Calculated properties

TiSi2/InP(001) by r2SCAN -> interface energy 1.08 J/m²
Ni2Si/InGaAs2(110) by r2SCAN -> interface energy 1.40 J/m²
Li/Cd2SeTe(110) by r2SCAN -> interface energy -3.94 J/m²
TiGe2/ZnS(001) by r2SCAN -> interface energy 0.597 J/m²
NiGa/Si(001) by r2SCAN -> interface energy 0.524 J/m²
TiSi on SiGe(110) by r2SCAN -> interface energy 1.53 J/m²
Na/Cd2SeTe(110) by r2SCAN -> interface energy -3.20 J/m²
Hf5Si3 on Ge(111) by r2SCAN -> interface energy 0.528 J/m²
TiN on Ga2AsSb(110) by r2SCAN -> interface energy 1.93 J/m²
Ni3Ge on Ge(111) by r2SCAN -> interface energy 0.782 J/m²
Ba/Ga2AsP(110) by r2SCAN -> interface energy -2.10 J/m²
Sn/ZnTe(001) by r2SCAN -> interface energy 0.452 J/m²